First-principles data

optB88-vdW//rev-vdW-DF2 gives the reaction Ir(CH2CCH2)* → Ir* + CH2CCH2* on Si-terminated IrSi(011) (axes b < a < c) precovered with 16.5 Si per nm² (1.57 nm² cell) (remark: this method puts whole depositions too far uphill; the surface itself rearranges) a reaction energy at infinite separation of the adsorbed species of -1.71 eV.